Simulation summary

LDA predicts that the (100) surface of Pt5Cu4 in I4/mmm (16.1 Å film) has a mean density of states in a window of roughly ±0.2 eV centred on EF of 0.952 states/eV per atom. PBEsol gives Cu substituting for Cr in Cr2GaC MAX phase in P63/mmc (1 in 16) (remark: doubtful) a mean density of states in a window of roughly ±0.4 eV centred on EF of 0.789 states/eV per atom, a DOS spin polarization near EF of 6.72 %, a net spin magnetization integrated over the cell of 2.329 Bohr magnetons and a maximum site-projected spin moment of 0.621 Bohr magnetons. LDA (VWN) gives a neutral In vacancy in Ni5InP in P4/mmm (28-atom cell) a mean density of states in a window of roughly ±0.4 eV centred on EF of 0.957 states/eV per atom. PET-OMat-S (machine-learned potential) gives a neutral nitrogen-site vacancy (V_N) (site 8 of 8) in In6GaAlN8 in Pm, #6 (32-atom cell, from the pure elements) a formation energy E_f of 1.0 eV. r2SCAN gives the (10-10) surface of FeCo4Pt in P6/mmm (3.5 Å film) a mean density of states in a window of roughly ±0.2 eV centred on EF of 0.846 states/eV per atom, a DOS spin polarization near EF of -67.40 % and a maximum site-projected spin moment of 3.205 Bohr magnetons. HSE06 predicts that a neutral vanadium-on-palladium antisite defect in VPt4Pd2 in C2/m, #12 (28-atom cell) has a mean density of states in a window of roughly ±0.4 eV centred on EF of 0.699 states/eV per atom. SOGGA predicts that BaSrLi2Bi2Te6 in Pm has an atomic volume of 32 Å^3/atom. r2SCAN predicts that a bromine-for-sulfur substitution (Br_S) (site 1 of 3) in LiBa2AlS4 in P2_1/m, #11 (1 in 16) has a ΔE_sub of 1.4 eV. HSE03 predicts that Ni7SiAl8 in Cmmm, #65 (middle pair) (remark: doubtful: it includes the strain energy of another functional's geometry) has an energy change ΔE on forming the pair from isolated defects of 0.335 eV. PBEsol gives Pb substituting for Sb (5-fold site) in LaCu2Sb2 in Cmme (1 in 12) a ΔE_sub of 0.7 eV. LDA gives CaBi2O6 in P-31m, #162 an atomic volume of 14 Å^3/atom. HSE06 predicts that AgCd2AlTe4 in I-42m has a volumetric mass density of 5.468 g/cc, a mean nearest-neighbour (NN) spacing of 2.706 Å, a lattice parameter a of 6.473 Å, a lattice parameter c of 12.61 Å and a mean interatomic distance between cadmium and its 4 nearest neighbouring atoms of 2.836 Å. MVS gives a sheet of Bi4Sb2SeTe8 an ionization potential (IP) of 5.5 eV. TM gives an antimony-for-tantalum substitution (Sb_Ta) in L12 TaRh3 (1 in 8) a mean density of states in a window of roughly ±0.4 eV centred on EF of 0.606 states/eV per atom. EV93 predicts that a two-dimensional structure of WSTe (remark: doubtful) has an EA of 4.0 eV. N12 predicts that Mg2FeCu7In2 in Pm, #6 (far pair) has a mean density of states in a window of roughly ±0.4 eV centred on EF of 0.568 states/eV per atom, a DOS spin polarization near EF of -25.75 %, a net spin magnetization integrated over the cell of 4.34 Bohr magnetons and a maximum site-projected spin moment of 2.238 Bohr magnetons.